* FORh (P21, No. 4): r²SCAN elastic stiffness constant C46 14.8 GPa
* Cd3Na2O14P4 (P-1, No. 2): r²SCAN elastic stiffness constant C44 47.1 GPa, elastic stiffness constant C55 30.2 GPa, elastic stiffness constant C66 36.5 GPa, elastic stiffness constant C14 10.4 GPa, elastic stiffness constant C15 -4.8 GPa, elastic stiffness constant C16 3.8 GPa
* AlHf3In2PdPt2 (Amm2, No. 38): r²SCAN elastic stiffness constant C11 187 GPa, elastic stiffness constant C12 112 GPa, elastic stiffness constant C13 131 GPa, elastic stiffness constant C22 257 GPa, elastic stiffness constant C23 102 GPa, elastic stiffness constant C33 251 GPa
* F6HfSn (P2/c, No. 13): r2SCAN+rVV10 elastic stiffness constant C46 -2.5 GPa
* Cs2F12RbV3 (P-1, No. 2): r2SCAN+U elastic stiffness constant C45 3.9 GPa, elastic stiffness constant C46 -0.1 GPa, elastic stiffness constant C56 1.7 GPa
* Ba3SSe2 (C2/c, No. 15): r2SCAN+rVV10 elastic stiffness constant C11 73.3 GPa, elastic stiffness constant C12 22.9 GPa, elastic stiffness constant C13 31.2 GPa, elastic stiffness constant C22 73.1 GPa, elastic stiffness constant C23 31.1 GPa, elastic stiffness constant C33 64.8 GPa
* NaNb3O8 (Ibam, No. 72): r²SCAN elastic stiffness constant C11 254 GPa, elastic stiffness constant C12 131 GPa, elastic stiffness constant C13 125 GPa, elastic stiffness constant C22 315 GPa, elastic stiffness constant C23 169 GPa, elastic stiffness constant C33 294 GPa
* AlScZr (I4mm, No. 107): r²SCAN elastic stiffness constant C11 146 GPa, elastic stiffness constant C12 32.3 GPa, elastic stiffness constant C13 82.0 GPa, elastic stiffness constant C33 102 GPa, elastic stiffness constant C44 95.8 GPa, elastic stiffness constant C66 37.3 GPa
* Nb2PtTa5 (C2/m, No. 12): r²SCAN elastic stiffness constant C11 311 GPa, elastic stiffness constant C12 166 GPa, elastic stiffness constant C13 157 GPa, elastic stiffness constant C22 316 GPa, elastic stiffness constant C23 160 GPa, elastic stiffness constant C33 281 GPa
* AgAl7La2 (P-4m2, No. 115): r²SCAN elastic stiffness constant C11 120 GPa, elastic stiffness constant C12 39.4 GPa, elastic stiffness constant C13 57.4 GPa, elastic stiffness constant C33 138 GPa, elastic stiffness constant C44 46.4 GPa, elastic stiffness constant C66 48.0 GPa
* C12H24CdCl6N4O2 (P-1, No. 2): r2SCAN+rVV10 elastic stiffness constant C45 -3.0 GPa, elastic stiffness constant C46 -1.6 GPa, elastic stiffness constant C56 -1.7 GPa
* Ca2Pt3RuSi4 (P-4m2, No. 115): r²SCAN elastic stiffness constant C11 224 GPa, elastic stiffness constant C12 104 GPa, elastic stiffness constant C13 110 GPa, elastic stiffness constant C33 210 GPa, elastic stiffness constant C44 61.4 GPa, elastic stiffness constant C66 75.0 GPa
* CCo2Sc (P6222, No. 180): r²SCAN elastic stiffness constant C11 322 GPa, elastic stiffness constant C12 139 GPa, elastic stiffness constant C13 123 GPa, elastic stiffness constant C33 288 GPa, elastic stiffness constant C44 42.5 GPa
* IrNiRuTa (Pmmm, No. 47): r²SCAN elastic stiffness constant C44 195 GPa, elastic stiffness constant C55 204 GPa, elastic stiffness constant C66 203 GPa
* In5Te6 (C2/m): r2SCAN+rVV10 elastic stiffness constant C46 5.3 GPa
* NiPt5Se12 (C2/m, No. 12): r2SCAN+rVV10 elastic stiffness constant C46 -6.0 GPa
* RhV2Se4 (C2/m): r²SCAN elastic stiffness constant C44 52.3 GPa, elastic stiffness constant C55 41.0 GPa, elastic stiffness constant C66 47.6 GPa, elastic stiffness constant C15 -13.5 GPa, elastic stiffness constant C25 5.6 GPa, elastic stiffness constant C35 10.2 GPa
* Co3GeNb2 (P63/mmc, No. 194): r²SCAN elastic stiffness constant C11 348 GPa, elastic stiffness constant C12 129 GPa, elastic stiffness constant C13 128 GPa, elastic stiffness constant C33 312 GPa, elastic stiffness constant C44 81.8 GPa
* MgS4ScY (Imma, No. 74): r²SCAN elastic stiffness constant C44 36.2 GPa, elastic stiffness constant C55 36.2 GPa, elastic stiffness constant C66 18.9 GPa
* FeIrO5 (P-1): r2SCAN+U elastic stiffness constant C45 -2.5 GPa, elastic stiffness constant C46 0.5 GPa, elastic stiffness constant C56 -28.6 GPa
* Ag2O8P2V (P21/c, No. 14): r2SCAN+U elastic stiffness constant C44 18.1 GPa, elastic stiffness constant C55 37.5 GPa, elastic stiffness constant C66 22.5 GPa, elastic stiffness constant C15 14.7 GPa, elastic stiffness constant C25 -0.3 GPa, elastic stiffness constant C35 -5.3 GPa
* N2O3Zr3 (Cmc21, No. 36): r²SCAN elastic stiffness constant C11 290 GPa, elastic stiffness constant C12 150 GPa, elastic stiffness constant C13 120 GPa, elastic stiffness constant C22 329 GPa, elastic stiffness constant C23 102 GPa, elastic stiffness constant C33 293 GPa
* Mg2N3Ta (C2/m, No. 12): r²SCAN elastic stiffness constant C44 119 GPa, elastic stiffness constant C55 120 GPa, elastic stiffness constant C66 172 GPa, elastic stiffness constant C15 37.5 GPa, elastic stiffness constant C25 -28.1 GPa, elastic stiffness constant C35 3.2 GPa
* AuNb2Zr2 (I4/mmm, No. 139): r²SCAN elastic stiffness constant C11 220 GPa, elastic stiffness constant C12 105 GPa, elastic stiffness constant C13 115 GPa, elastic stiffness constant C33 176 GPa, elastic stiffness constant C44 44.8 GPa, elastic stiffness constant C66 41.0 GPa
* Ag2InSr (P63/mmc, No. 194): r²SCAN elastic stiffness constant C11 99.5 GPa, elastic stiffness constant C12 41.8 GPa, elastic stiffness constant C13 21.7 GPa, elastic stiffness constant C33 32.8 GPa, elastic stiffness constant C44 15.9 GPa
* Al2LaPdPt2 (P-3m1, No. 164): r²SCAN elastic stiffness constant C11 209 GPa, elastic stiffness constant C12 98.9 GPa, elastic stiffness constant C13 92.4 GPa, elastic stiffness constant C33 149 GPa, elastic stiffness constant C44 32.8 GPa, elastic stiffness constant C14 6.8 GPa
* Mn3O16Sb2Ti3 (P1, No. 1): r2SCAN+U elastic stiffness constant C45 -1.9 GPa, elastic stiffness constant C46 3.6 GPa, elastic stiffness constant C56 0.4 GPa
* MnTi3V2(PO4)6 (R3): r2SCAN+U elastic stiffness constant C11 223 GPa, elastic stiffness constant C12 101 GPa, elastic stiffness constant C13 86.0 GPa, elastic stiffness constant C33 176 GPa, elastic stiffness constant C44 64.6 GPa, elastic stiffness constant C14 -0.4 GPa
* Cs2Mn3S4 (Ibam): r2SCAN+rVV10 elastic stiffness constant C44 22.2 GPa, elastic stiffness constant C55 19.4 GPa, elastic stiffness constant C66 21.5 GPa
* CaNiSi2 (Cmcm, No. 63): r²SCAN elastic stiffness constant C44 79.2 GPa, elastic stiffness constant C55 50.6 GPa, elastic stiffness constant C66 58.2 GPa
* Ga2Y2Zn (C2/m, No. 12): r²SCAN elastic stiffness constant C11 138 GPa, elastic stiffness constant C12 50.6 GPa, elastic stiffness constant C13 35.2 GPa, elastic stiffness constant C22 147 GPa, elastic stiffness constant C23 45.8 GPa, elastic stiffness constant C33 150 GPa
* AgO8W2Y (P2/c, No. 13): r²SCAN elastic stiffness constant C46 15.9 GPa